Calculations on CsRbSnTe₃ (P1̄, #2) with r²SCAN+rVV10 yield an average QTAIM charge of Cs of 0.78 e, an average QTAIM charge of Rb of 0.80 e, an average QTAIM charge of Sn of 0.80 e and an average QTAIM charge of Te of -0.80 e.
Calculations on HoRhZn (Pnma, #62) with DFT (r2SCAN) yield a C11 of 159 GPa, a C12 of 96.7 GPa, a C13 of 76.9 GPa, a C22 of 137 GPa, a C23 of 107 GPa and a C33 of 170 GPa.
Calculations on Li₂Pb₃PaS₆ (C2/m, #12) with r²SCAN shifted to the HSE06 gap yield a theoretical onset–gap separation (E_onset − E_gap) of 0.37 eV, a direct-transition absorption onset at α = 10 × 10⁴ cm⁻¹ of 4.33 eV, a 589 nm absorption coefficient due to k-conserving transitions of 0.00 per μm and an ideal solar cell efficiency for a 0.5 μm thick absorber with direct absorption only of 9.0 %.
Calculations on Ca2NiSi3 (Fmmm) with DFT (r2SCAN) yield an electric field gradient V_zz at Ni of 4.08 ×10²¹ V/m², an EFG asymmetry parameter η at the Ni site of 0.21, a Ni quadrupolar coupling magnitude of 16.0 MHz and a highest-frequency Ni NQR line of 8.05 MHz.